Computed values

## Ta2Se8I (space group I422, tetragonal)
r2SCAN+rVV10 results
ΔE_f: -0.6 eV/atom

## Rh3Bi12Cl2 (space group Fddd, orthorhombic)
r2SCAN+rVV10 results
mean net atomic charge of Rh from Bader analysis: -0.67 e
mean net atomic charge of Bi from Bader analysis: 0.29 e
mean net atomic charge of Cl from Bader analysis: -0.74 e

## Sc2Pt4GaAl (space group Amm2, orthorhombic)
r2SCAN results
⟨ε_2^inter⟩ (800–2500 nm): 23

## Li8RhO6 (space group R-3, rhombohedral)
r2SCAN results
ΔE_f: -1.8 eV/atom